Simulation summary

Within r2SCAN meta-GGA, V2Zr2C3 (C2/m) (remark: metallic, and in good metals electrons carry most of the heat) is found to have a bulk over shear modulus of 1.53, a longitudinal sound speed of 7.96 km/s, a transverse sound speed of 4.70 km/s, a mean sound speed of 5.21 km/s, a Debye temperature of 670 K and a minimum lattice thermal conductivity of 1.8 W/(m K).
Y3Pt4In2 (C2/m) was studied in r2SCAN meta-GGA (remark: metallic, and in good metals electrons carry most of the heat), where its bulk over shear modulus equals 3.21, its longitudinal sound speed equals 3.74 km/s, its transverse sound speed equals 1.76 km/s, its mean sound speed equals 1.98 km/s, its Debye temperature equals 211 K and its minimum lattice thermal conductivity equals 0.52 W/(m K).
CsBe2(BO3)F2 (CBBF) (R32) was studied in r2SCAN meta-GGA, where its bulk over shear modulus equals 1.58, its longitudinal sound speed equals 5.69 km/s, its transverse sound speed equals 3.33 km/s, its mean sound speed equals 3.70 km/s, its Debye temperature equals 461 K and its minimum lattice thermal conductivity equals 1.2 W/(m K).
Within r2SCAN meta-GGA, Ga2ZnCo2 (P4/mbm) (remark: metallic, and in good metals electrons carry most of the heat) is found to have a bulk over shear modulus of 2.26, a longitudinal sound speed of 5.26 km/s, a transverse sound speed of 2.78 km/s, a mean sound speed of 3.10 km/s, a Debye temperature of 394 K and a minimum lattice thermal conductivity of 1.1 W/(m K).
Within r2SCAN+rVV10, AuTeI (P21/c) is found to have a bulk over shear modulus of 2.31, a longitudinal sound speed of 2.02 km/s, a transverse sound speed of 1.06 km/s, a mean sound speed of 1.18 km/s, a Debye temperature of 110 K and a minimum lattice thermal conductivity of 0.22 W/(m K).
Within r2SCAN meta-GGA, MoCsF7 (Pa-3) is found to have a bulk over shear modulus of 2.36, a longitudinal sound speed of 2.49 km/s, a transverse sound speed of 1.30 km/s, a mean sound speed of 1.45 km/s, a Debye temperature of 169 K and a minimum lattice thermal conductivity of 0.43 W/(m K).
ZrMo2O8 (zirconium molybdate) (P-3m1) was studied in r2SCAN meta-GGA, where its bulk over shear modulus equals 2.38, its longitudinal sound speed equals 3.51 km/s, its transverse sound speed equals 1.82 km/s, its mean sound speed equals 2.04 km/s, its Debye temperature equals 237 K and its minimum lattice thermal conductivity equals 0.61 W/(m K).
Nb4AuC2Se (P-6m2) was studied in r2SCAN meta-GGA (remark: metallic, and in good metals electrons carry most of the heat), where its bulk over shear modulus equals 2.18, its longitudinal sound speed equals 5.64 km/s, its transverse sound speed equals 3.01 km/s, its mean sound speed equals 3.36 km/s, its Debye temperature equals 407 K and its minimum lattice thermal conductivity equals 1.1 W/(m K).
Within r2SCAN meta-GGA, In2Ca6O (Fm-3m) (remark: metallic, and in good metals electrons carry most of the heat) is found to have a bulk over shear modulus of 2.85, a longitudinal sound speed of 4.06 km/s, a transverse sound speed of 1.98 km/s, a mean sound speed of 2.23 km/s, a Debye temperature of 220 K and a minimum lattice thermal conductivity of 0.49 W/(m K).
C32H30Cu2N6O6 (P-1) was studied in r2SCAN+rVV10, where its bulk over shear modulus equals 1.92, its longitudinal sound speed equals 3.73 km/s, its transverse sound speed equals 2.07 km/s, its mean sound speed equals 2.30 km/s, its Debye temperature equals 324 K and its minimum lattice thermal conductivity equals 0.98 W/(m K).
Nb2RhIr (P4/mmm) was studied in r2SCAN meta-GGA (remark: metallic, and in good metals electrons carry most of the heat), where its bulk over shear modulus equals 2.72, its longitudinal sound speed equals 5.48 km/s, its transverse sound speed equals 2.72 km/s, its mean sound speed equals 3.05 km/s, its Debye temperature equals 363 K and its minimum lattice thermal conductivity equals 0.97 W/(m K).
Within r2SCAN meta-GGA, Al6Pd5Ni (Immm) (remark: metallic, and in good metals electrons carry most of the heat) is found to have a bulk over shear modulus of 2.71, a longitudinal sound speed of 5.82 km/s, a transverse sound speed of 2.89 km/s, a mean sound speed of 3.25 km/s, a Debye temperature of 403 K and a minimum lattice thermal conductivity of 1.1 W/(m K).
Within r2SCAN meta-GGA, InPt9V2 (P4/mmm) (remark: metallic, and in good metals electrons carry most of the heat) is found to have a bulk over shear modulus of 2.57, a longitudinal sound speed of 4.52 km/s, a transverse sound speed of 2.29 km/s, a mean sound speed of 2.56 km/s, a Debye temperature of 308 K and a minimum lattice thermal conductivity of 0.82 W/(m K).
Within r2SCAN meta-GGA, Pt3RuSr2Ge4 (P-4m2) (remark: metallic, and in good metals electrons carry most of the heat) is found to have a bulk over shear modulus of 2.31, a longitudinal sound speed of 4.30 km/s, a transverse sound speed of 2.25 km/s, a mean sound speed of 2.52 km/s, a Debye temperature of 280 K and a minimum lattice thermal conductivity of 0.68 W/(m K).
BeHgS2 (P-4m2) was studied in r2SCAN meta-GGA, where its bulk over shear modulus equals 2.44, its longitudinal sound speed equals 4.47 km/s, its transverse sound speed equals 2.30 km/s, its mean sound speed equals 2.58 km/s, its Debye temperature equals 285 K and its minimum lattice thermal conductivity equals 0.70 W/(m K).
Within r2SCAN meta-GGA, La3Pd2CuAl3 (P-62m) (remark: metallic, and in good metals electrons carry most of the heat) is found to have a bulk over shear modulus of 2.28, a longitudinal sound speed of 4.36 km/s, a transverse sound speed of 2.30 km/s, a mean sound speed of 2.57 km/s, a Debye temperature of 273 K and a minimum lattice thermal conductivity of 0.64 W/(m K).
Within r2SCAN+rVV10, CrGeSe3 (R-3) is found to have a bulk over shear modulus of 1.67, a longitudinal sound speed of 3.57 km/s, a transverse sound speed of 2.06 km/s, a mean sound speed of 2.29 km/s, a Debye temperature of 242 K and a minimum lattice thermal conductivity of 0.54 W/(m K).
Sr7Au3 (P63mc) was studied in r2SCAN meta-GGA (remark: metallic, and in good metals electrons carry most of the heat), where its bulk over shear modulus equals 2.89, its longitudinal sound speed equals 2.54 km/s, its transverse sound speed equals 1.24 km/s, its mean sound speed equals 1.39 km/s, its Debye temperature equals 122 K and its minimum lattice thermal conductivity equals 0.24 W/(m K).
SrCoP2O8 (P-1) was studied in r2SCAN+U, where its bulk over shear modulus equals 1.71, its longitudinal sound speed equals 4.43 km/s, its transverse sound speed equals 2.54 km/s, its mean sound speed equals 2.82 km/s, its Debye temperature equals 355 K and its minimum lattice thermal conductivity equals 0.95 W/(m K).
Within r2SCAN meta-GGA, ordered Hf0.5Ti0.5CoCuAl (P-4m2) (remark: metallic, and in good metals electrons carry most of the heat) is found to have a bulk over shear modulus of 1.81, a longitudinal sound speed of 5.73 km/s, a transverse sound speed of 3.23 km/s, a mean sound speed of 3.59 km/s, a Debye temperature of 447 K and a minimum lattice thermal conductivity of 1.2 W/(m K).
Within r2SCAN meta-GGA, ordered MgGa1.5Al1.5 (Pmmm) (remark: metallic, and in good metals electrons carry most of the heat) is found to have a bulk over shear modulus of 2.54, a longitudinal sound speed of 4.92 km/s, a transverse sound speed of 2.50 km/s, a mean sound speed of 2.80 km/s, a Debye temperature of 322 K and a minimum lattice thermal conductivity of 0.82 W/(m K).
HfTi3Zn2 (P4mm) was studied in r2SCAN meta-GGA (remark: metallic, and in good metals electrons carry most of the heat), where its bulk over shear modulus equals 1.95, its longitudinal sound speed equals 5.23 km/s, its transverse sound speed equals 2.88 km/s, its mean sound speed equals 3.21 km/s, its Debye temperature equals 372 K and its minimum lattice thermal conductivity equals 0.93 W/(m K).
Within r2SCAN meta-GGA, PdKCs2F6 (I4/mmm) is found to have a bulk over shear modulus of 2.19, a longitudinal sound speed of 3.68 km/s, a transverse sound speed of 1.96 km/s, a mean sound speed of 2.19 km/s, a Debye temperature of 244 K and a minimum lattice thermal conductivity of 0.59 W/(m K).
Within r2SCAN+rVV10, P4O6S4 (I-4c2) is found to have a bulk over shear modulus of 1.56, a longitudinal sound speed of 2.94 km/s, a transverse sound speed of 1.73 km/s, a mean sound speed of 1.91 km/s, a Debye temperature of 214 K and a minimum lattice thermal conductivity of 0.50 W/(m K).